Al4 Hf1 Zr1 in F-43m, No. 216; PBEsol; ΔEf: -0.50 eV atom⁻¹